Simulation summary

[SCAN] barium strontium scandium oxide Ba₂SrSc₄O₉ (space group R3̄m) (remark: doubtful: it includes the strain energy of another functional's geometry): Ba₃Sc₄O₉–Sr₃Sc₄O₉ mixing energy (R3̄m endmembers as reference) = 13.21 meV per atom
[DFT (PBEsol)] BaSr2Sc4O9 (space group R-3m) (remark: doubtful: the cell and its end members may not have kept one structure): Ba₃Sc₄O₉–Sr₃Sc₄O₉ mixing energy (R3̄m endmembers as reference) = -7.171 meV per atom